Calculated properties

Ir(111), with a quarter layer of O in fcc hollows (2×2), etch step HBr(g) → Br (on 1 Ir) + H (on 1 O) (HBr splitting its H-Br bond, starting over Ir and O), 1.02 nm² cell by r²SCAN+rVV10 (remark: not checked against measurements; no saddle was found) → activation barrier (from the start of the path) 0.00 eV
dissociation of gaseous Ir(CO)<sub>2</sub> into Ir(CO) and CO by PBE0-D3(BJ)//ωB97X-D3(BJ) (remark: not checked against measurements) → bond dissociation energy at 0 K 2.18 eV
monoclinic ZrO<sub>2</sub>, C<sub>i</sub> migration, path: the lowest for long-range travel along one line, charge +4 by r2SCAN (remark: a rival form or path lies close; not checked against measurements) → migration volume (positive if pressure raises the barrier) -14.5 Å³, slope of the migration barrier with tensile biaxial strain in the (001) plane -104 meV/%, slope of the migration barrier with tensile strain under uniaxial stress along [100] 228 meV/%
monoclinic HfO<sub>2</sub> (P2<sub>1</sub>/c), C<sub>O</sub> defect, charge -1, spin 1/2, on the O site with 4 Hf at a mean 2.20 Å, about C1 symmetry, nucleus: O with 4 Hf at 2.13 to 2.27 Å, 2.66 Å from the atom with the most spin by HSE06 (remark: this charge is never the stable one) → principal ¹⁷O hyperfine value (smallest in size) -3.50 MHz, principal ¹⁷O hyperfine value (middle in size) -3.97 MHz, principal ¹⁷O hyperfine value (largest in size) -16.7 MHz, core-polarization part of the isotropic ¹⁷O hyperfine coupling 3.17 MHz
amorphous SiOₓ with x = 1.5 (modelled as Si44O66), reaction Si-Si + NH3 → Si-NH2 + H-Si of one molecule with one Si-Si bond, at one 2.29 Å bond picked as typical, with the attacked Si bonded to 2 O and 2 Si, and the leaving Si to 1 O and 3 Si at angles of 101°, 104° and 110° to the bond by r²SCAN+rVV10 (remark: barely checked against measurements; the glass is a bond-switching model; other bonds change too; probably about 0.2 eV too low, to judge by coupled cluster on molecules) → transition-state energy (relative to the free gas and the empty glass) 2.64 eV, activation barrier (from the molecule's lowest state beside the bond) 3.29 eV
bare TiN(100) slab, reaction Ru(dmbd)(CO)3 → Ru(dmbd)(CO)2* + CO* (Ru(dmbd)(CO)3 = tricarbonyl(2,3-dimethylbutadiene)ruthenium) at a full inhibitor layer of ethanol (bound by EtOH → C2H5O* + ½ H2; 6.7 per nm²), less one molecule per cell,, 1.78 nm² cell by r²SCAN+rVV10 (remark: not checked against measurements; its electronic state is in doubt) → activation barrier (from the adsorbed state) 1.79 eV
gas-phase reaction Co(acac)(C2H4)2 + H2 → CoH(C2H4)2 + Hacac, acac: acetylacetonato by ωB97M(2)//PBE0-D3(BJ) (remark: not checked against measurements; the saddle lies below the separated products; a ground state's spin is unsure; oxidative addition wasn't searched) → activation enthalpy at 298 K (one step, from separated reactants) 115.3 kJ/mol
gas-phase dissociative ionization e⁻ + nOctSH → CH3CH2CH2CH2CH2CH2CH2CHSH⁺ + H + 2 e⁻, parent molecule: 1-octanethiol by B2GP-PLYP-D3(BJ)//ωB97X-D3(BJ) (remark: not checked against measurements) → thermochemical threshold energy at 0 K 10.48 eV
O loss from CH<sub>3</sub>C(O)<sub>2</sub>CHC(CH<sub>3</sub>)O* to give acac* + O* on Mo(111), acac: acetylacetonate by r²SCAN+rVV10//rev-vdW-DF2 (remark: not checked against measurements) → reaction energy (each species adsorbed separately) -0.72 eV
a-Si<sub>3</sub>N<sub>4</sub> with an areal density of 4.3 per nm² for NH<sub>2</sub> and 4.3 per nm² for NH, reaction N-H* + Hf(OtBu)4 → N-Hf(OtBu)3* + tBuOH (Hf(OtBu)4 = tetrakis(tert-butoxo)hafnium) at a full inhibitor layer of butanal (bound by butanal → C4H8O*; 0.9 per nm²), 1.16 nm² cell, gas at 10 Pa by transition-state theory on r²SCAN+rVV10 (remark: not checked against measurements; an unconfirmed saddle; its edge-sharing tetrahedra may be unusually reactive; one patch of a glass that a learned potential made; the slab has a lower form; with estimated vibrations) → log10 of the reverse rate constant in s⁻¹ (250 °C) 8.1, log10 of the reaction probability per collision (250 °C) -3.5
metal-ferroelectric-metal stack of (001)-oriented P4mm BaTiO<sub>3</sub> and Rh(001) electrodes at zero bias, 16 cation planes thick, ending in TiO2 below and BaO above, fcc Rh strained to fit the film, abrupt single-domain model, polarized toward the top interface, reached by spontaneous reversal from the opposite polarity, planes counted from the interface that the polarization points away from by r²SCAN+rVV10 (remark: not checked against measurements) → out-of-plane polar cation-anion offset in cation plane 7 0.15 Å, out-of-plane polar cation-anion offset in cation plane 8 0.14 Å, out-of-plane polar cation-anion offset in cation plane 9 0.15 Å, out-of-plane polar cation-anion offset in cation plane 10 0.14 Å, out-of-plane polar cation-anion offset in cation plane 11 0.15 Å, out-of-plane polar cation-anion offset in cation plane 12 0.14 Å
surface reaction Al(CH<sub>3</sub>CH(CH<sub>2</sub>)CH<sub>3</sub>)2(acac)(ads) → Al(CH<sub>3</sub>CH(CH<sub>2</sub>)CH<sub>3</sub>)(acac)(ads) + CH<sub>3</sub>CH(CH<sub>2</sub>)CH<sub>3</sub>(ads) on Al/Rh-terminated RhAl(110), acac: acetylacetonate by r²SCAN+rVV10//rev-vdW-DF2 (remark: the same calculation in rev-vdW-DF2 missed its lab check; only an estimate, as no saddle converged) → activation barrier from the adsorbed reactant 0.30 eV, energy of the transition state relative to the gas-phase reactant -1.83 eV
gas-phase silylation Ir(acac)(CO)2 + SiH2Cl2 → Ir(SiHCl2)(CO)2 + Hacac, Hacac: acetylacetone (enol), acac: acetylacetonate by r²SCAN-D4//ωB97X-D3(BJ) (remark: not checked against measurements) → transition-state enthalpy at 298 K (relative to the separated reactants, singlet path, step 1 of 2) 40.8 kJ/mol
Y-doped, O-deficient anatase TiO<sub>2</sub> (2 Y_Ti + 1 V_O in 8 f.u.), lowest arrangement found, stress-free, space group P1 by LDA (remark: not checked against measurements; the anatase cell is probably only metastable; the anatase cell is partly reconstructed) → calculated band gap 2.78 eV
O vacancy with 2 H added, near the interface between amorphous SiO<sub>2</sub> and the amorphous InGaZnO<sub>4</sub> beneath it (model 2), 1.8 Å into the amorphous SiO2 from interface 2 by r2SCAN (remark: one site in one model; shallow levels aren't counted; the passivant doesn't stay bonded at the defect; its depth differs with its charge) → stable charge with the Fermi level at the VBM of amorphous InGaZnO4 4 e, stable charge with the Fermi level at the CBM of amorphous InGaZnO4 2 e
AuAl (P2<sub>1</sub>/m), 0.2 at.% excess Al, cell with β = 92° by RPBE + dilute-defect thermodynamics (remark: the same calculation in r2SCAN missed its lab check on diffusion in compounds) → effective activation energy at 300 °C of diffusion by the Al vacancy, formation plus migration (across (100)) 1.83 eV, effective activation energy at 300 °C of diffusion by the Au interstitial, formation plus migration (across (100)) 2.84 eV
amorphous oxide with a metal composition of In:Ga:Zn = 10:1:1, O atom (bonded to 4 In; 2.93 Å from the defect) at interstitial H (charge -1; as a hydroxyl; nearest metals Zn at 2.3 Å, Ga at 2.4 Å, In at 2.6 Å, In at 2.6 Å and In at 2.9 Å) by r2SCAN (remark: not checked against measurements; a learned potential made the glass; it may ionize in a larger cell; metals trap two of the electrons, and in HSE06 such forms are almost never as stable as charge +1; includes a lasting rearrangement of the glass; without the cell's charged background, about 0.2 eV higher per unit of positive charge; with the core hole its sign may differ) → initial-state O 1s binding-energy shift (relative to its element's mean in the defect-free film) -0.04 eV, initial-state O 1s binding-energy shift (relative to the same atom without the defect) 0.12 eV
amorphous oxide with a metal composition of In:Ga:Zn = 1:1:4, Ga atom (bonded to 4 O; 3.54 Å from the defect) at an O vacancy holding one H (charge -1; as H on metal; the missing O was bonded to 1 In and 3 Zn; nearest metals Zn at 1.6 Å, Zn at 1.8 Å, In at 2.0 Å, Zn at 2.1 Å and Zn at 3.5 Å) by r2SCAN (remark: such values missed their lab check; a learned potential made the glass; it may ionize in a larger cell; metals trap two of the electrons, and in HSE06 such forms are almost never as stable as charge +1) → quadrupole coupling C_Q of ⁷¹Ga 10.5 MHz, field-gradient asymmetry η 0.69
the aqueous cleavage of the Si-N bond of Si(NH2)2-NH in the ring Si(NH2)2NH(SiH2NH)3 (a cluster model of silicon nitride) by HF, 3 further explicit waters, etchant at 1 mol/L, associative path by ωB97M-V/SMD//B3LYP-D4 (remark: this method missed its lab check) → Gibbs energy of the reactant complex relative to the separated reactants (25 °C) 6.7 kJ/mol, Gibbs energy of the first transition state relative to the separated reactants (Si-F forms, 25 °C) 18.5 kJ/mol, Gibbs energy of the first intermediate relative to the separated reactants (adduct, 25 °C) -49.1 kJ/mol, Gibbs energy of the second intermediate relative to the separated reactants (adduct, 25 °C) 12.2 kJ/mol, Gibbs energy of the third transition state relative to the separated reactants (H transfer, 25 °C) 13.3 kJ/mol, Gibbs energy of the third intermediate relative to the separated reactants (adduct, 25 °C) 4.0 kJ/mol
(110) ZnF<sub>2</sub>, reaction Zn* + 2 F* + C2H6(g) → Zn vacancy + ZnF(C2H5)(g) + HF(g) at a top Zn atom (originally bonded to 5 F), 1.65 nm² cell by ωB97M-V//r²SCAN+rVV10 (remark: r2SCAN+rVV10 missed its lab check on which materials etch) → overall reaction energy per atom removed 4.55 eV
amorphous In-Ga-Zn oxide (In:Ga:Zn = 3:1:2), In atom (bonded to 5 O; to 6 O without the defect; 2.60 Å from the defect) at an O vacancy (charge +2; the missing O was bonded to 1 In, 1 Ga and 2 Zn; nearest metals Zn at 2.0 Å, Zn at 2.3 Å, In at 2.6 Å, Ga at 2.6 Å and In at 3.3 Å) by LAK on r²SCAN geometries (remark: such values missed their lab check, which had only other elements; a learned potential made the glass) → quadrupole coupling C_Q of ¹¹⁵In 328 MHz
Mn substituting for Ti at the (011) twin boundary in C54 TiSi2, substituting on the most open Ti site, one solute atom per 1.13 nm², with a the shortest axis and c the longest by r2SCAN (remark: not checked against measurements) → segregation energy from a substitutional site in bulk TiSi2 (negative if bound) 0.05 eV
the reaction CH3CHOH* → CH2CHOH* + H* on Rh(111) by harmonic transition-state theory on r²SCAN+rVV10//rev-vdW-DF2 (remark: the same calculation in rev-vdW-DF2 missed its lab check on barriers; the slab's lower magnetic state isn't used) → log10 of the forward rate constant in s⁻¹ (200 °C) 8.7, log10 of the forward rate constant in s⁻¹ (300 °C) 9.4, log10 of the forward rate constant in s⁻¹ (400 °C) 9.9, log10 of the backward rate constant in s⁻¹ (300 °C, per site at unit coverages) 6.4
cleavage of the Si–Si bond in the Si cluster model Si(SiH<sub>3</sub>)<sub>2</sub>F-SiH<sub>3</sub> by HF in water, 3 further explicit waters, etchant at 1 mol/L, associative path by ωB97M-V/C-PCM//B3LYP-D4 (remark: this method missed its lab check) → Gibbs energy of the reactant complex relative to the separated reactants (25 °C) 30.1 kJ/mol, Gibbs energy of the intermediate relative to the separated reactants (adduct, 25 °C) 51.3 kJ/mol, Gibbs energy of the product complex relative to the separated reactants (25 °C) -75.3 kJ/mol
all-amorphous HfO<sub>2</sub>-on-SiO<sub>2</sub> stack, O atom (bonded to 3 Hf at 1.97 to 2.09 Å; 3.8 Å from the defect's centre; 3.2 Å into the amorphous HfO2 from the interface) at an O vacancy (charge +1; spin moment 1 μB; 5.5 Å into the amorphous HfO2 from the interface) in a stack by r²SCAN ΔSCF on HSE06 geometries (remark: atoms' shifts narrowly missed their lab check; one small model of the interface; the mean of any spin-split line) → core-level O 1s binding-energy shift (relative to the same atom without the defect) 0.26 eV
free-standing (011) slab of polar orthorhombic (Pca21) Hf<sub>0.5</sub>Zr<sub>0.5</sub>O<sub>2</sub> with 8 cation layers, polar axis c, Hf and Zr in alternate planes, with 3 × (O replaced by 2 F) on each face per 37 Å² cell by r²SCAN+rVV10 (remark: not checked against measurements) → mean cation Bader charge in cation layer 7 (counted from the polarization's positive face) 2.71 e, mean cation Bader charge in cation layer 8 (counted from the polarization's positive face) 2.76 e
cubic BAs, Ge<sub>B</sub> defect, charge +1 by HSE06 (partly with r²SCAN force constants) + T-matrix (remark: not checked against measurements; from a small supercell, whose images affect the defect strongly) → resonant phonon-scattering frequency 3.8 THz
F⁻-induced Y–O bond scission in the Y<sub>2</sub>O<sub>3</sub> model cluster YCl<sub>2</sub>(H<sub>2</sub>O)-OY(OH)<sub>2</sub>(H<sub>2</sub>O) in water, 3 further explicit waters, etchant at 1 mol/L, an alternative to the lowest path found, a path on which the metal first binds the new group by PBE0-D3(BJ)/SMD//B3LYP-D4 (remark: this method missed its lab check; the metal has fewer neighbors than in many solids, so may react far more easily than its film; the metal may hold too few waters; ωB97M-V's barriers on metals are below measured ones; forms with a further bridge, which can be much lower, were left out) → Gibbs energy barrier at 25 °C (largest rise from the reactants or any minimum reached first) 43.2 kJ/mol
diffusion of subsurface B toward the Al-terminated RuAl(100) surface, 1.4 B atoms/nm², from its most stable site up to 2.15 Å deep to that on the surface by rev-vdW-DF2 (remark: not checked against measurements; metastable, as a structure with a displaced host atom lies lower) → overall barrier (without zero-point energy) 0.96 eV, zero-point correction to the barrier -0.01 eV, rate prefactor (300 °C) 6.4e+12 s⁻¹
pair of neutral Sc and Fe atoms in vacuum, lowest electronic state found by scalar-relativistic r²SCAN → highest occupied orbital energy (1.1 Å apart) -3.04 eV, highest occupied orbital energy (1.2 Å apart) -3.04 eV, highest occupied orbital energy (1.3 Å apart) -3.12 eV, highest occupied orbital energy (1.4 Å apart) -3.26 eV, highest occupied orbital energy (1.5 Å apart) -3.17 eV, highest occupied orbital energy (1.6 Å apart) -3.71 eV
gaseous SOCl, name: chlorooxosulfur by r²SCAN-D4//ωB97X-D3(BJ) (remark: not checked against measurements; a ground state's spin is unsure) → anion vertical detachment energy 3.92 eV
amorphous SiO2 with 4.1 OH per nm², reaction O-[C5H13O2Si]* + Hf(NMe2)4 → O-Hf(NMe2)3* + [C5H13O2Si]NMe2 (Hf(NMe2)4 = tetrakis(dimethylamido)hafnium) at a full inhibitor layer of trimethoxy(propyl)silane (bound by Si(nPr)(OMe)3 + H* → SiC5H13O2* + CH4O; 2.8 per nm²), 1.45 nm² cell by r²SCAN+rVV10 (remark: not checked against measurements; one patch of a glass that a learned potential made; the slab has a lower form) → transition-state energy (relative to the separated reactants) 1.93 eV, activation barrier (from the adsorbed state) 2.62 eV, reaction energy (from the separated reactants to the adsorbed products) 0.80 eV, reaction energy (from the separated reactants to the separated products) 0.13 eV